DFT-PBE run on Cs3RbPd2C4 (Cm) (remark: doubtful: it includes the strain energy of another functional's geometry) finished: mixing enthalpy with respect to P-3m1 Rb2PdC2 and P-3m1 Cs2PdC2 = 3.140 meV per atom
DFT-PBE run on CsRbPdC2 (P3m1) finished: mixing enthalpy with respect to P-3m1 Rb2PdC2 and P-3m1 Cs2PdC2 = 5.713 meV per atom